Calculated properties

- silver zinc iodide [I-4]: r²SCAN volume 35.9 Å³/atom
- Ti2WO6 [Cm]: r2SCAN+U volume 10.9 Å³/atom